Within ωB97M-V/SMD//B3LYP-D4, the second transition state in the aqueous cleavage of the Si-N bond of Si(NHSiH3)2F-NHSiH3 (a cluster model of silicon nitride) by HF with H3PO4 (3 further explicit waters, etchant at 1 mol/L, its parts already together, associative path; at this point: H transfer) is found to have a Si-N Wiberg bond order (bond to the leaving group) of 0.66, an intrinsic atomic orbital charge on the central Si of 1.84 e and an intrinsic atomic orbital charge on the leaving N of -1.06 e.
Within B2GP-PLYP-D3(BJ)//ωB97X-D3(BJ), the gas-phase dissociation Mg(OH)(dmap) → Mg(OH) + dmap (dmap: 1-dimethylamino-2-propoxo) (remark: not checked against measurements) is found to have a bond dissociation energy at 0 K of 5.00 eV.
a slab model of the orthorhombic Pca21 Hf₀.₅Zr₀.₅O₂ (011) surface (free-standing, 8 cation layers) (adsorbed NH₂⁻/H⁺ pairs at 1 per 37 Å² (anion on the positive face, cation on the negative), alternately stacked Hf and Zr planes, polar direction parallel to c) was studied in r2SCAN+rVV10 (remark: not checked against measurements; the bare film is only metastable; sensitive to the arrangement of H), where its change in ionisation energy from the bare film (from the bulk band edge, mean of both faces) equals 0.37 eV.
Within DFT-r2SCAN, zinc blende ZnO co-doped with 25% Li and 25% B on the cation sites (0 GPa, Zn₂₄Li₁₂B₁₂O₄₈ quasirandom supercell, single configuration) (remark: not checked against measurements) is found to have a lattice constant a of 4.315 Å.